Calculated properties

[MS2] CuRh (space group P4/mmm): ΔH_mix from the Fm-3m end members Rh and Cu = 173.6 meV per atom